the reaction CHCCHCHC* → CCHCHC* + CH* on Si-terminated NbSi2(10-12) by rev-vdW-DF2 (remark: the saddle has no imaginary mode on a rigid slab; the barrier may be too low, as DFT didn't follow the whole path) => d(C–C) at the saddle point for the bond being cleaved 2.38 Å, net atomic Bader charges summed over the adsorbate in the transition state -3.82 e, ΔZPE‡ (forward) -0.05 eV
interstitial C at the NiAl(110)/Ru(0001) coincidence interface, solute coverage 1 atom per 0.93 nm², 8:15 coincidence cell, 30° rotation, Ru strained -0.2% and -2.2% by RPBE (remark: the same calculation in r2SCAN missed its lab check; an idealized interface, with no sites tried inside the Ru; the conductor would break within itself first) => Rice-Wang change in work of separation per solute atom, solute on the NiAl fracture surface (negative if embrittling) 0.37 eV
the gas-phase dissociative ionization e⁻ + SnI2 → SnI⁺ + I + 2 e⁻ by ωB97M-V//ωB97X-D3(BJ) (remark: not checked against measurements) => thermochemical onset at 0 K 9.54 eV
clean AlN(10-10) surface, reaction Ga (adatom) + Al (top layer) → Ga (top layer) + Al (adatom) (an adatom's exchange into the top layer), lateral cell area of 1.23 nm² by rev-vdW-DF2//r²SCAN+rVV10 (remark: not checked against measurements) => net energy change on reaction, ΔE 1.75 eV, reaction energy for forming the product at the most favourable site found 1.53 eV
NaBa2O in Cmme, r2SCAN structure, axes a < c < b by LAK (remark: without dispersion, so weakly bound layers or chains may lie too far apart) => ballistic conductance per unit area across the (001) plane 0.142 ×10¹⁵ S/m², ballistic conductance per unit area across the (100) plane 0.177 ×10¹⁵ S/m², ballistic conductance per unit area across the (010) plane 0.195 ×10¹⁵ S/m², ballistic conductance per unit area across the (110) plane 0.191 ×10¹⁵ S/m², ballistic conductance per unit area across the (101) plane 0.179 ×10¹⁵ S/m², ballistic conductance per unit area across the (011) plane 0.177 ×10¹⁵ S/m²
fluorinated monoclinic ZrO2(-111), with 18.0 F per nm², ligand transfer F* + AlCl(CH3)2 → Cl* + AlF(CH3)2, which hands Cl to a top Zr atom (originally bonded to 5 F and 3 O), 1.33 nm² cell by ωB97M-V//r²SCAN+rVV10 (remark: not checked against measurements; other bonds change too; the product has a lower form; the starting site has a lower form; the surface is metastable, as it has a lower form) => reaction energy from the separated reactants to the separated products 0.96 eV, product desorption energy 2.42 eV
added oxygen atom in amorphous W₂C, in one cell, at the highest saddle of the easiest endless path, with nearby atoms W 1.97, W 2.02, C 2.15, W 2.19, W 2.37 Å away, without zero-point energy by RPBE on rescaled r²SCAN geometries (remark: not checked against measurements; an unconverged hop may be higher; for H in metallic glasses such barriers are mostly above the measured ones; a learned potential made the glass) => permeation activation energy E_P per atom relative to O₂ gas in its triplet state 0.41 eV, diffusion activation energy E_D 1.87 eV
WF₆(ads) on bare α-phase Al₂O₃(0001), molecularly adsorbed at 0.73 per nm² by rev-vdW-DF2//r²SCAN+rVV10 (remark: not checked against measurements; partly dissociated, with a bond stretched by over 18%; at best metastable, as a reacted form is lower in r2SCAN+rVV10; a bond of the surface opens) => energy of adsorption, negative when adsorption is favorable -1.85 eV
non-crystalline In–Ga–Zn oxide with [In]:[Ga]:[Zn] = 4:2:3, O atom (bonded to 1 In, 1 Ga and 2 Zn; 2.63 Å from the defect) at interstitial H (charge +1; as a hydroxyl; nearest metals Ga at 2.5 Å, In at 2.5 Å, In at 2.6 Å, Ga at 2.7 Å and In at 2.8 Å) by r²SCAN (remark: such values missed their lab check; a learned potential made the glass) => ¹⁷O QCC (C_Q) 1.48 MHz, quadrupole asymmetry parameter η 0.63
2×1-reconstructed Si(001) with all other surface sites terminated by Cl, reaction NH3(g) → NH2* + H* (dissociative adsorption) at the two atoms of one dimer (bare Si and bare Si), lateral cell size 2.36 nm² by r²SCAN+rVV10 => final-state N–Si bond length (new bond) 1.71 Å, final-state H–Si bond length (new bond) 1.49 Å
gaseous NbOBr3, name: tribromooxoniobium by binary-encounter-Bethe (BEB) theory on Hartree-Fock orbitals with an ωB97M-V threshold (remark: not checked against measurements; Hartree-Fock's electronic state may differ from DFT's) => σ_max (total electron-impact ionization) 15.5 Å², electron energy at the peak of the ionisation cross section 70 eV
β-Si₃N₄(0001) (6.0 OH/nm², 6.0 NH/nm²) after F substitution of 4.0 OH/nm², A = 1.50 nm² per surface cell by r²SCAN+rVV10 (remark: the starting surface has a lower form) => mean net atomic charge (Bader) of added F with 1 Si neighbors -0.88 e, d_F-Si (avg.), added F bound to 1 Si 1.594 Å
amorphous InGaZnO4, O atom (bonded to 3 In and 1 Ga at 1.88 to 2.54 Å), defect-free, quenched sample 2 by LAK on r²SCAN geometries (remark: such values missed their lab check; a learned potential made the glass) => ¹⁷O QCC (C_Q) 3.43 MHz
TiBr₄/γ-TiAl(110) (Al-terminated) by detailed balance with unit sticking on optB88-vdW//rev-vdW-DF2 (remark: the same calculation in rev-vdW-DF2 missed its lab check on binding energies) => lg(k_des/s⁻¹) at T = 200 °C -7.6, lg(k_des/s⁻¹) at T = 300 °C -3.3, lg(k_des/s⁻¹) at T = 400 °C -0.3
saddle-point configuration for an inward O hop at the Ru(10-10) surface, O coverage 1.4 atoms/nm², between the most stable subsurface sites at depths of up to 2.15 Å and 2.15–4.3 Å by rev-vdW-DF2 => O vib. freq. (fixed host, lower of 2 modes ⊥ to path) 617 cm⁻¹, vibrational wavenumber of O in the frozen host (upper of two modes normal to the path) 710 cm⁻¹
β-Ga2O3 in C2/m, As on O's site, charge +2, spin 1/2, on the O site with 3 Ga at a mean 1.91 Å, about C1 symmetry, nucleus: O with 1 As at 1.83 Å and 2 Ga at 1.93 to 2.13 Å, 1.83 Å from the atom with the most spin by r²SCAN on HSE06 geometries (remark: this charge is never the stable one) => ¹⁷O quadrupolar coupling constant C_Q -6.43 MHz, Voronoi spin population of the atom 0.055 electrons